Formula; Functional; E_rel (start = 0) [eV]
Si: the Si(001) surface with 1 B, 1 Cl and 2 H added, structure c679ed; PBEsol; -1.87
HfO2: monoclinic HfO2 with 3 H added, in charge state +1, structure 31de1d; PBEsol; -0.76
single-layer MoS₂ after addition of 1 C and 1 H and removal of 3 S (structure 858823); DFT (r2SCAN); 0.14
SiO2: α-quartz with 1 Al, 1 N and 1 H added, and 2 O and 1 Si removed, in charge state +2, structure 2e6541; PBEsol; -1.91
GaN: the GaN(10−10) surface with 2 O and 1 H added, and 1 N removed, structure faf0c5; DFT (r2SCAN); -0.49
AlN: AlN with 3 H added, in charge state +1, structure a70455; PBEsol; -0.17
Cu: the Cu(111) surface with 2 Si and 2 H added, structure 2f2514; PBEsol; -1.40
SiC: 4H-SiC with 3 C, 1 P and 1 H added, and 1 Si removed, in charge state +1, structure 4901ad; PBEsol; -0.16
BN: monolayer hexagonal BN with 1 C, 1 O and 1 H added, and 1 B and 2 N removed, structure aa0769; DFT (r2SCAN); -2.96
Ru: the Ru(0001) surface with 3 N and 3 H added, and 1 Ru removed, structure c7ea86; DFT (r2SCAN); -0.27
Ge: the Ge(001) surface with 3 O and 2 H added, structure 59e8cd; PBEsol; 0.19